First-principles data

Formula & System & Method & Remark & Solute-induced increase in specific grain boundary resistance [fΩ m²] & Resistance-area product [fΩ m²] & Mean reflection coefficient for electrons [%] & Landauer conductance per unit area [×10¹⁵ S/m²] \\
\hline
Ta at the Σ5 symmetric tilt GB in bcc W with boundary plane (310) and tilt axis [001] & substitutional at W site, 6.3 solute atoms/nm² & r²SCAN + Landauer transport & this method missed its lab check on pure metals' clean boundaries; may not be converged & 0.28 & 1.41 & 55.1 & 0.3906 \\
N in fcc Ir (at the Σ3 (112)[1-10] STGB) & interstitial solute, 5.52×10¹⁴ atoms/cm² & PBEsol + Landauer transport & the same calculation in r2SCAN missed its lab check on pure metals' clean boundaries; the solute changed the boundary's structure; may not be converged & 0.085 & 0.648 & 56.6 & 0.8732 \\
Sn in bcc Mo (at the Σ13 (431)[-111] STGB) & substitutional at Mo site, 0.99 solute atoms/nm² & PBEsol + Landauer transport & the same calculation in r2SCAN missed its lab check on pure metals' clean boundaries; may not be converged & 0.027 & 0.797 & 49.5 & 0.6207 \\
Cu at the Σ11 [1-10] symmetric tilt grain boundary with (113) boundary plane in fcc Al & substitutional at Al site, 2.52 solute atoms/nm² & PBEsol + Landauer transport & the same calculation in r2SCAN missed its lab check on pure metals' clean boundaries; may not be converged & 0.048 & 0.338 & 33.9 & 1.003 \\
N-decorated Σ7(321)/[-111] STGB in fcc-Cu & interstitial solute, 1.05×10¹⁴ atoms/cm² & r²SCAN + Landauer transport & this method missed its lab check on pure metals' clean boundaries; may not be converged & 0.154 & 0.311 & 26.2 & 0.8442 \\
Ru_Si at the Σ5 (310)[001] STGB in fluorite-type CoSi₂ & 1.12 solutes per nm² of boundary & LAK + Landauer transport & the same calculation in r2SCAN missed its lab check on pure metals' clean boundaries; a lower structure may exist; may not be converged & 0.39 & 2.86 & 69.2 & 0.2419 \\